Simulation summary

Task: estimate the r2SCAN+rVV10 with HSE06 band edges result for Mo0.25W0.75Se2 on PtSeS (remark: this method failed a lab check: barrier for holes).
Answer: hole barrier from the lower sheet into the upper -1.275 eV

Task: estimate the r2SCAN+rVV10 with HSE06 band edges result for 1L-phosphorene/1L-platinum diselenide (remark: this method failed a lab check: barrier for holes).
Answer: hole barrier from the lower sheet into the upper -0.416 eV

Q: What does r2SCAN+rVV10 with HSE06 band edges give for 1L-Sb<sub>2</sub>Te<sub>2</sub>Se/1L-SiH (remark: this method failed a lab check: barrier for holes)?
A: The hole barrier from the lower sheet into the upper is -0.365 eV.

Task: estimate the r2SCAN+rVV10 with HSE06 band edges result for 1L-cadmium iodide/1L-bismuth triiodide (remark: this method failed a lab check: barrier for holes).
Answer: hole barrier from the lower sheet into the upper -0.142 eV